Simulation summary

compound & space group & theory & result \\
\hline
CuGe2P3 & Cc & DFT-r2SCAN & EFG tensor eigenvalue V_zz for Cu -1.80 ×10²¹ V/m²; EFG asymmetry parameter η at the Cu site 0.94; magnitude of e²qQ/h at the Cu site 9.55 MHz; position of the highest-frequency peak in the copper NQR spectrum 5.43 MHz \\
Tl2PbCr2O8 & R-3m & DFT-r2SCAN & mean Bader basin volume V_Bader of Tl 25.5 Å3; mean Bader basin volume V_Bader of Pb 20.8 Å3; mean Bader basin volume V_Bader of Cr 7.1 Å3; mean Bader basin volume V_Bader of O 15.1 Å3 \\
hexagonal CaCu6Y2 & P6/mmm, No. 191 & DFT-r2SCAN & partial DOS of Ca 3d states at E_F per eV and Ca atom 0.43; partial DOS of Y 4d states at E_F per eV and Y atom 1.02; partial DOS of Cu 3d states at E_F per eV and Cu atom 0.064 \\
cubic CeCs2I6 & Fm-3m, No. 225 & r2SCAN+rVV10 & centre of gravity of the occupied I 5p states with respect to the top of the valence band -1.28 eV \\
trigonal BGe6V10 & P-31m, No. 162 & DFT-r2SCAN & rigidity modulus 121 GPa; E-modulus 294 GPa; Poisson's coefficient ν 0.21; calculated density 7.09 g/cm³; bulk modulus 171 GPa; elastic anisotropy index Aᵁ 0.11 \\
rhombohedral GaMg12Zn6 & R-3, No. 148 & DFT-r2SCAN & EFG tensor eigenvalue V_zz for Zn -0.65 ×10²¹ V/m²; EFG asymmetry parameter η at the Zn site 0.14; magnitude of e²qQ/h at the Zn site 1.93 MHz; position of the highest-frequency peak in the zinc NQR spectrum 0.576 MHz; EFG tensor eigenvalue V_zz for Ga -0.37 ×10²¹ V/m²; EFG asymmetry parameter η at the Ga site 0.00 \\
triclinic Li7P3S11 & P-1, No. 2 & r2SCAN + spin-orbit coupling & magnitude of the valence-band spin splitting 0.00 meV; coefficient α of the SOC-induced valence-band spin splitting 0.00 eV Å; energy separation of the spin-split conduction bands 0.00 meV; k-linear conduction-band spin-splitting coefficient 0.00 eV Å \\
La2Pt4GaGe3 & P-4m2 & DFT-r2SCAN & n(Ge 4p) per atom summed over filled states 2.8; mean energy of the filled germanium 4p states measured from the Fermi level -3.78 eV \\
CuIr2O6 & P321 & DFT-r2SCAN & incompressibility 250 GPa \\
triclinic C32H24N6O2 & P-1, No. 2 & r2SCAN+rVV10 & m*_h (8° off [111]) 2.9 mₑ; effective mass of holes at 17° to the a-axis 6.0 mₑ; m*_h (7° off [01−1]) 34 mₑ \\
tetragonal CuPd2Y & I4/mmm, No. 139 & DFT-r2SCAN & R(450 nm) 47 %; R(550 nm) 48 %; R(633 nm) 46 %; R(650 nm) 46 % \\
tetragonal Rh2Si2Zr & I4/mmm, No. 139 & DFT-r2SCAN & R(450 nm) 44 %; R(550 nm) 55 %; R(633 nm) 57 %; R(650 nm) 58 % \\
orthorhombic Al4CoPr & Pmma, No. 51 & DFT-r2SCAN & R(450 nm) 52 %; R(550 nm) 53 %; R(633 nm) 55 %; R(650 nm) 56 % \\
cubic BiK3O3 & I-43m, No. 217 & DFT-HSE06 & computed band gap 4.08 eV \\
tetragonal Cu4HfZn4 & I4/mmm, No. 139 & DFT-r2SCAN & width of the energy range where the principal components of Re ε differ in sign 0.00 eV; interband ε_2 averaged over 800–2500 nm 39 \\
BaMg2(PO4)2 & P-3 & DFT-r2SCAN & effective mass of holes in the c direction 5.2 mₑ \\